Simulation summary

Calculations on the Zn3Zr2 (100) surface (space group P4/mbm, #127) (6.5 Å film) with r²SCAN yield a DOS near E_F (about ±0.2 eV) of 0.599 states/eV per atom.
Calculations on the CuGe2Sc2 (010) surface (space group C2/m, #12) (6.0 Å film) with vdW-DF3-opt1 yield a DOS near E_F (about ±0.2 eV) of 0.722 states/eV per atom.